Calculations on orthorhombic Fe4Co3MnB4 in Amm2, orthorhombic with GGA-PBEsol yield a formation energy of -0.36 eV per atom. With r²SCAN+rVV10, we obtain for RhRu4Ni3 in P2/m a formation energy of 0.18 eV per atom. With MACE-MPA-0+D3(BJ) (machine-learned potential), we obtain for In2Al3PAs4 in Imm2 a formation energy of -0.33 eV per atom. With r²SCAN, we obtain for CrSn2 in P6222 a formation energy of 0.29 eV per atom. With HSE, we obtain for monoclinic Sn4O5 in C2/m, monoclinic (remark: doubtful: it includes the strain energy of another functional's geometry) a formation energy of -1.04 eV per atom. Calculations on VCu2 in Immm with r²SCAN yield a formation energy of 0.12 eV per atom. Calculations on trigonal NbW3S5Te3 in P3m1, trigonal with r²SCAN+D3(BJ) yield a formation energy of -0.66 eV per atom. Calculations on orthorhombic Ge2TiSiO8 in Pmmm, orthorhombic with r²SCAN yield a formation energy of -2.46 eV per atom.